DFT results

| compound | system | theory | remark | stacking energy relative to AbBcBbA BaAcAaB [meV per unit cell] | distance from the top atomic plane of the lower layer to the bottom atomic plane of the upper layer [Å] | electrostatic potential offset between vacuum plateaus (top minus bottom) [mV] |
|---|---|---|---|---|---|---|
| bilayer of WSiGeN4 (N-Si-N-W-N-Ge-N from the bottom) on MoSi2N4 with its upper layer shifted 1/6 of the cell's long diagonal from AbBcBbA AcCbCcA stacking | sites lettered from the bottom, anions in capitals, strained to a common lattice, AbBcBbA BaAcAaB is at 1/3 | r2SCAN+rVV10 | not checked against measurements | 56.54 | 3.225 | -555.7 |